DFT results

| formula | space group | system | method | remark | result | lab value |
|---|---|---|---|---|---|---|
| Ge2SeS | - | sheet | PBEsol | - | IP 4.28 eV | - |
| monoclinic MgZnCd₄Te₆ | Cm, monoclinic | - | PET-OMat-S (machine-learned potential) | - | volume 34.8 Å^3/atom | - |
| C15b Laves phase MgCu₄Sn | - | - | r2SCAN | - | electronic density of states near the Fermi level (within about 0.4 eV) 0.180 states/eV per atom | - |
| cubic RbKTiCl₆ | F4̄3m, cubic | - | LDA | doubtful: the cell and its end members may not have kept one structure | mixing enthalpy with respect to Fm3̄m K₂TiCl₆ and Fm3̄m Rb₂TiCl₆ 1.115 meV per atom | - |
| cubic silver(I) oxide | - | - | HSE06 | - | theoretical VBM–CBM gap 1.24 eV | band gap = 1.2 eV (300 K) |
| monoclinic TiPt₃Si₄ | Pm, monoclinic | point defect Ge_{Si} (site 2 of 4), 1 in 16 | PBEsol | - | electronic density of states near the Fermi level (within about 0.4 eV) 0.498 states/eV per atom | - |
| tetragonal Ti₂CoAl₃(110) slab | P4mm, tetragonal | 6.1 Å film | PBEsol | - | vacuum work function 4.19 eV | - |
| L12-ordered CoNi₃ | - | neutral point defect V_{Ni}, 32-atom cell | PBEsol | - | electronic density of states near the Fermi level (within about 0.4 eV) 1.402 states/eV per atom; spin polarisation of the electronic states near the Fermi level -72.13 %; total spin magnetic moment of the cell 28.61 Bohr magnetons; largest atomic spin magnetic moment 1.739 Bohr magnetons | - |
| tetragonal Ag₂PbSnSe₄ | I4̄, tetragonal | point defect Si_{Sn}, 1 in 4 | PET-OMat-S (machine-learned potential) | - | substitutional energy -0.09 eV | - |
| tetragonal Pb₂HfTiO₆ | P4mm, tetragonal | neutral point defect V_{Hf}, 40-atom cell | revPBE | - | theoretical width of the largest electronic gap close to EF 1.382 eV; theoretical highest occupied to lowest unoccupied eigenvalue gap 0.846 eV | - |
| tetragonal Ba₂ZrTiO₆ | P4mm, tetragonal | neutral point defect V_{O} (next to 2 Zr), 30-atom cell | WC | doubtful | total spin magnetic moment of the cell 0.462 Bohr magnetons; largest atomic spin magnetic moment 0.117 Bohr magnetons | - |
| As2Se3 | R-3m | sheet, 3 layers | HSE06+D3(BJ) | - | IP 5.31 eV | - |
| CoPd | R-3m | (10-10) surface, 5.4 Å film | MEAM (force field) | - | surface energy γ 2.00 J m-2 | - |
| tetragonal aluminium tantalate(110) slab | I4₁md, tetragonal | 6.9 Å film | LAK | - | IP 8.36 eV | - |
| SrMg₂ Laves phase | - | - | PBE | - | electronic density of states near the Fermi level (within about 0.4 eV) 0.772 states/eV per atom | - |
| GeTeSe | - | sheet | PBE | - | theoretical VBM–CBM gap 0.00 eV | - |
| monoclinic Ti₃TaNi₂Al₆(100) slab | P2/m, monoclinic | 6.7 Å film | PBEsol | - | electronic density of states near the Fermi level (within about 0.2 eV) 0.808 states/eV per atom | - |
| tetragonal HfZr₃O₈ | P4̄m2, tetragonal | neutral point defect V_{Hf}, 48-atom cell | revPBE | - | total spin magnetic moment of the cell 4 Bohr magnetons; largest atomic spin magnetic moment 0.682 Bohr magnetons | - |
| cubic CaTe₂ | Pa3̄, cubic | - | HSE06 | - | theoretical width of the largest electronic gap close to EF 2.684 eV; theoretical highest occupied to lowest unoccupied eigenvalue gap 2.684 eV | - |
| Ti2MnCo | P4/mmm | - | SevenNet-l3i5 (machine-learned potential) | - | formation energy from the elements -0.46 eV atom⁻¹ | - |
| orthorhombic strontium chloride(100) slab | Pnnm, orthorhombic | 16.5 Å film | PBEsol | - | surface energy γ 0.26 J m-2 | - |
| Cs4PdPtC4 | P-3m1 | Cu substituting for Pd, 1 in 4 | HSE06 | - | theoretical width of the largest electronic gap close to EF 1.547 eV; theoretical highest occupied to lowest unoccupied eigenvalue gap 0.000 eV; largest atomic spin magnetic moment 0.031 Bohr magnetons | - |
| monoclinic RhCu₃Al₈ | C2, monoclinic | neutral point defect V_{Al} (site 4 of 4), 36-atom cell | PBE | - | electronic density of states near the Fermi level (within about 0.4 eV) 0.381 states/eV per atom | - |
| trigonal calcium nitride chloride | P3̄m1, trigonal | - | PBEsol | - | volume 18.7 Å^3/atom | - |
| beta-Si3N4 | P63/m | (0001) surface, 7.3 Å film | LDA | - | theoretical VBM–CBM gap 1.88 eV | bulk Si3N4 (amorphous): band gap = 5.0 eV (stoichiometric) |
| CoPtSi2 | Pmc21 | (010) surface, 17.7 Å film | PW91 | - | electronic density of states near the Fermi level (within about 0.2 eV) 0.294 states/eV per atom | - |
| Tl₂PbSnTe₄ | - | (100)-oriented film, about 7 Å thick ({0001} on the underlying hexagonal axes) | PBEsol | - | vacuum work function 4.35 eV | - |
| FeB-type YPt(010) slab | - | 6.7 Å film | PBEsol | - | average nearest-neighbor distance ⟨dNN⟩ 2.815 Å; slab thickness between the outermost nuclei 4.262 Å; shortest interatomic contact 2.776 Å | - |
| monoclinic TaNbO₅(010) slab | Cm, monoclinic | 9.6 Å film | PBEsol | - | IP 6.19 eV | - |
| In6SbAs5 | P31m | - | PBEsol | - | ρ 5.609 g/cm^3; average nearest-neighbor distance ⟨dNN⟩ 2.651 Å; length of lattice vector a 7.529 Å; c lattice constant 7.147 Å; average distance between Sb and its 4 nearest neighbours 2.799 Å; average distance between As and its 4 nearest neighbours 2.644 Å | - |
| Hf2TiC3 | I4/mmm | - | PBEsol | - | volume 11.5 Å^3/atom | - |
| monoclinic SnBiSbTe₄ | C2/m, monoclinic | - | r2SCAN+rVV10 | - | volume 33.4 Å^3/atom | - |